Computed values

When Co5Pd3 (P4/nmm) is calculated with r2SCAN (remark: the magnetic order is undecided), the net magnetization is 1.3 μ_B/atom. We ran r2SCAN on Ti2Fe3Al (P63/mmc) and found that its net magnetization is 0.6 μ_B/atom. When InTaO (P4/nmm) is calculated with r2SCAN (remark: the magnetic order is undecided), the net magnetization is 0.0 μ_B/atom. When ordered Sc0.75Ga0.25N (R-3m) is calculated with r2SCAN, the net magnetization is 0.0 μ_B/atom.